Calculated properties

We ran GGA-PBEsol on a Cr-on-Mg substitution (Cr(Mg)) in MgO (magnesium oxide) (No. 225) (neutral defect with 4 unpaired electrons) (remark: sensitive to a small gap between the defect's levels) and found that its spring constant along the Cr–O axis for each of the 4 nearest O atoms is 3.6 eV/Å² and its bond-stretching force constant k between Cr and its 5th through 6th closest O atoms is 1.7 eV/Å².
When Mo2C (dimolybdenum carbide) (No. 60) (ζ-Fe2N prototype, lattice axes ordered a < c < b, tensile loading along [001], transverse and shear stresses relaxed) is calculated with RPBE (remark: past the first instability in r2SCAN), the tensile stress (true) at 15% extension is 33.1 GPa, the tensile stress (true) at 17.5% extension is 34.3 GPa, the tensile stress (true) at 20% extension is 34.8 GPa, the tensile stress (true) at 22.5% extension is 34.9 GPa, the tensile stress (true) at 25% extension is 34.4 GPa and the tensile stress (true) at 27.5% extension is 33.1 GPa.
We ran HSE06 hybrid DFT on an Au-on-Ge substitution (Au(Ge)) in rutile germanium dioxide (spin magnetic moments of 0 and 1 μB in charge states +1 and 0, respectively, metastable in charge state 0) (remark: such values missed their lab check) and found that its E_rel (q = +1, from the q = 0 geometry) is 1.14 eV, its HR factor, q = +1, starting at the q = 0 geometry is 16, its ħΩ (charge +1, +1/0 configuration coordinate) is 64 meV, its E_rel (q = 0, from the q = +1 geometry) is 1.11 eV, its HR factor, q = 0, starting at the q = +1 geometry is 17 and its ħΩ (charge 0, +1/0 configuration coordinate) is 59 meV.
When AlH(CH3)2(ad) → Al(CH3)2(ad) + H(ad) on Al/Rh-terminated RhAl(110) precovered with CH3 at 7.9 × 10¹⁴ cm⁻² (A = 1.01 nm²) is calculated with harmonic transition-state theory on r2SCAN+rVV10//rev-vdW-DF2 (remark: the same calculation in rev-vdW-DF2 missed its lab check on clean surfaces' barriers; the surface itself rearranges; the layer rearranges into a higher form than its reference, and a lower one may exist; any barrier to entering the layer is left out), the log10 γ (reaction probability per gas-phase collision with the surface, no blocking by the layer, 300 °C) is -1.7.
We ran PBEsol on rescaled r2SCAN geometries on the V_Ta–B complex in TaSi2 (tantalum disilicide) (No. 180) (B coordinated by 4 Si, vacancy formation energy included, B from B2H6 releasing H2, removed Ta referenced to elemental Ta) (remark: not checked against measurements) and found that its solution energy without ZPE correction is 4.37 eV and its solution energy E_sol with r²SCAN ZPE is 4.05 eV.
When ZrSSe (S-Zr-Se from the top) on HfSe2 halfway between AbC AbC and AbC BcA stacking (stacking notation starts at the bottom, capitals mark anions, common in-plane lattice imposed on the layers) is calculated with DFT-LDA (remark: not checked against measurements; rough, as the gap is nearly or fully closed), the ΔE relative to AbC AbC stacking is 42.08 meV per unit cell, the interlayer distance between facing atomic planes is 3.039 Å and the Δφ (electrostatic potential in vacuum, above minus below) is 21.3 mV.
We ran HSE06 hybrid DFT on Au on Dy's site in C-type Dy2O3 (on the 24d site with 6 O neighbours at a mean 2.28 Å) (remark: spin-orbit coupling matters here, and is left out; less sure for a partly filled d or f shell; a charge may not be stable; the host's gap may be too narrow) and found that its (2-/4-) charge transition level above the VBM is 5.23 eV and its (2-/4-) charge transition level below the CBM is 0.23 eV.
We ran PBEsol on r2SCAN+rVV10 geometries on (111)-oriented polar orthorhombic HfO2 (space group Pca2_1) between short-circuited (0001)-oriented ruthenium electrodes (6 cation planes thick, hcp Ru strained to fit the film, abrupt single-domain model, polarization counted from cubic fluorite, with 1/2 F added for each outermost cation at its top interface, polarized toward the top interface) (remark: the same calculation in HSE06 missed its lab check) and found that its electron barrier height for polarization directed away from the interface is 1.89 eV, its Schottky barrier for electrons ΦBn (P toward the contact) is 1.97 eV, its φBp at the interface where P points from the electrode into the film is 2.53 eV and its Schottky barrier for holes ΦBp (P toward the contact) is 2.46 eV.
When the ligand transfer O* + CF4 → O-CF3* + F*, which hands F to a top Sn atom (originally bonded to 5 O) on bare rutile SnO2(110) (1.29 nm² cell) is calculated with transition-state theory on HSE06-D3(BJ)//r2SCAN+rVV10 (remark: not checked against measurements; sensitive to the slab's thickness), the lg(r/s⁻¹) per free surface site at 150 °C, starting from the gas at a pressure of 1 Torr is -19.6, the lg(r/s⁻¹) per free surface site at 250 °C, starting from the gas at a pressure of 1 Torr is -15.4, the lg(r/s⁻¹) per free surface site at 350 °C, starting from the gas at a pressure of 1 Torr is -12.5, the common logarithm of the elementary-step rate constant in s⁻¹ at 150 °C, referenced to the adsorbed state is -12.6, the common logarithm of the elementary-step rate constant in s⁻¹ at 250 °C, referenced to the adsorbed state is -7.9 and the common logarithm of the elementary-step rate constant in s⁻¹ at 350 °C, referenced to the adsorbed state is -4.6.
We ran rev-vdW-DF2//r2SCAN+rVV10 on the reaction AlCl3(g) → AlCl2* + Cl* (dissociative adsorption) at two neighbouring atoms of a step's edge (bare C and bare C) on otherwise H-covered 4H-SiC(0001) with bilayer steps (2.62 nm² cell) (remark: r2SCAN+rVV10 missed its lab check on barriers; a higher saddle may lie on the way; a spin crossing wasn't calculated; the saddle covers only a later part of the step; the saddle covers only part of the step) and found that its reverse barrier is 0.09 eV.
When thermal ALD of W on W(110) from WCl5, then (CH3)2NNH2 (doses: 10 Pa for 2 s then 100 Pa for 10 s, with 5 s purges) is calculated with a mean-field microkinetic model on optB88-vdW//rev-vdW-DF2 (worse than guessing on published processes) (remark: this model missed its lab check; saturation is unsure, as dense layers rebuild the surface; no growth of W, with solid WCl2 favoured; that may be false, as this functional puts deposition too far uphill), the net GPC (W, 300 °C) is 0.00 atoms/nm².
We ran DD-PBE0 + transition-state theory with r2SCAN prefactors on interstitial H in amorphous Ga-Zn oxide (Ga:Zn = 5:1) (174-atom sample no. 6) (remark: a learned potential made the glass; the activation energy is too high, to judge by measurements) and found that its log10 of the diffusion pre-exponential factor D0 in cm²/s, charge state +1, 100 to 400 °C is -0.7.
We ran harmonic transition-state theory on rev-vdW-DF2 on the reaction AlCpI* → Al(Cp)* + I* on Al/Ir-terminated IrAl(110) (remark: this method missed its lab check on barriers; an adsorbate's ring lies on the surface, and has nearly left its metal; the saddle has no imaginary mode on a rigid slab; close to its periodic image, so may depend on the cell's size) and found that its log10 k_fwd (s⁻¹) at 200 °C is 5.7, its log10 k_fwd (s⁻¹) at 300 °C is 6.8 and its log10 k_fwd (s⁻¹) at 400 °C is 7.6.
We ran rev-vdW-DF2 on the SiH(CH3)3 adsorbate on Pt(111) (remark: this method missed its lab check on binding energies) and found that its adsorption free energy in the harmonic approximation at 200 °C and 10 Pa is 0.56 eV, its adsorption free energy in the harmonic approximation at 300 °C and 10 Pa is 0.78 eV and its adsorption free energy in the harmonic approximation at 400 °C and 10 Pa is 1.00 eV.
We ran PBEsol ΔSCF on r2SCAN+rVV10 geometries on an O atom (in HO2; bonded to H and O, and to Ga of the surface; donating an H bond to N) of reacted H2O2 (split into HO2 (on Ga) and H (on N)) on clean GaN(10-10) (areal coverage of 1.01 per square nanometer) (remark: its lab check passed, but had no case like this; other products may be lower; less sure, as electrons probably drifted into a level that the hole pulls down) and found that its O 1s core-level binding energy (CLBE, from the surface's pre-adsorption vacuum level, aligned to one measured peak) is 538.74 eV.
We ran HSE06 on r2SCAN geometries on an O atom (of a hydroxyl; neighbours Ga at 1.85 Å (which has 4 O), Ga at 1.90 Å (4 O); H at 0.996 Å; 1.0 Å from the defect) at interstitial H (charge -1; as a hydroxyl; nearest metals Ga at 2.4 Å, Ga at 2.4 Å, Ga at 2.6 Å, Ga at 2.9 Å and Ga at 3.0 Å) in amorphous Ga-Zn oxide (Ga:Zn = 2:1) (remark: such values missed their lab check; a learned potential made the glass; metals trap two of the electrons; includes a lasting rearrangement of the glass; the sign means little, as η is near 1) and found that its ¹⁷O C_Q is 6.11 MHz and its electric field gradient asymmetry parameter is 0.75.
We ran HSE06 (relaxed in HSE06) on interstitial H in amorphous Sn-Zn oxide (Sn:Zn = 1:2) (mean over sites) (remark: a learned potential made the glass; not checked against measurements; some of its traps are shallow in r2SCAN, and may ionise in a larger cell) and found that its relative energy of OH beside two trapped electrons with respect to the hydride (q = -1) is -0.70 eV.
When the band of the antisymmetric C-H stretch of CH3 bonded to Al (2 modes per cell) at the reacting site after the step AlMe2* → AlMe* + Me* (earlier: AlMe3 monomer dissociates at its bond to Me) on bare amorphous InGaZnO4 (simulation cell of 1.2 nm²) is calculated with r2SCAN+rVV10 (remark: not checked against measurements; one small patch, and a learned potential made the glass; the product may have lower forms), the infrared band strength per cell for out-of-plane polarisation is 2.9 km/mol.
We ran RPBE//rev-vdW-DF2 on the reaction NH3* + I* → NH2* + HI* on Al-terminated Ni2Al3(10-11) (remark: not checked against measurements) and found that its ΔrE for separately adsorbed species is 1.32 eV.
When Ca-doped GaAs (F-43m, 6.9×10²⁰ cm⁻³, 3.12% of Ga sites substituted) (neutral dopants in a periodic supercell, undoped r2SCAN lattice parameters, without SOC) is calculated with HSE06 on r2SCAN geometries (remark: not checked against measurements), the energy of the VBM above the Fermi level for the undoped host at the same hole concentration, assuming rigid bands is 0.228 eV and the density of states at EF with the host bands unperturbed and EF shifted to give the same hole concentration is 4.7e+21 per eV per cm³.
When the reaction Ti-O + HF → Ti-F + H-O of one molecule with one Ti-O bond in SrTiO3 (amorphous) (Ti–O scission at a site chosen as representative, 1.78 Å bond, target Ti bound to 4 O, leaving-group O shared by 1 Ti and 3 Sr at 99°, 108° and 133° to the cleaved bond) is calculated with r2SCAN+rVV10 (remark: a learned potential made the glass), the calculated HOMO–LUMO gap at Γ of the initial molecule-free cell is 3.28 eV.
When a B–Al defect pair (B(Si)–Al(Si)) in sinoite (disilicon dinitride oxide) (charge +1, spin 3/2, about C1 symmetry, nucleus: N with 1 B at 1.66 Å and 2 Si at 1.81 to 1.82 Å, 2.58 Å from the atom with the most spin) is calculated with HSE06 hybrid DFT, the a_iso(¹⁴N) is 10.8 MHz, the nitrogen-14 anisotropic hyperfine parameter (A∥ − a)/2 is 12.2 MHz, the e²Qq/h (¹⁴N) is 3.64 MHz, the asymmetry parameter η is 0.08, the net spin within the atom's Voronoi cell is 0.785 electrons and the s contribution to the site's PAW-sphere spin magnetisation is 0.021 electrons.
When C substituting for As at the B core of a 30° Shockley partial in BAs (boron arsenide) (No. 216) (Burgers vector 1/6⟨112⟩, line along ⟨110⟩, glide plane (111), core structure: glide set, with its core atoms paired along the line, one defect per 13.5 Å of line) is calculated with dielectric-dependent r2SCAN hybrid on r2SCAN geometries (remark: the same calculation in r2SCAN missed its lab check in Si; includes the potential of a charged line, which depends on the cell), the defect–dislocation interaction energy at defect charge q = -1, with attraction counted as positive is 0.41 eV.
We ran HISS on Zn replacing Hf near the interface of an amorphous HfO2 layer on amorphous InGaZn4O7 (site 1.0 Å deep on the a-HfO2 side of interface 2, coordinated by 7 O, EF = E_VBM(a-InGaZn4O7), μ_Zn and μ_Hf from bulk hcp Zn and hcp Hf) (remark: one site in one model; a hybrid's energy for a metal is a doubtful reference; not checked against measurements) and found that its defect formation energy E_f for q = 0 is 9.86 eV and its defect formation energy E_f for q = -1 is 12.70 eV.